Calculated properties

formula	symmetry	system	functional	remark	result
ZrMoGe	Pnma	(010) slab, film 3.5 angstroms in thickness	HSE	doubtful: it includes the strain energy of another functional's geometry	surface energy 2.2 J/m²
ordered In0.6Ga0.4P0.2Sb0.8	Imm2	-	PET-OMAD-S (machine-learned potential)	-	formation energy -0.1 eV per atom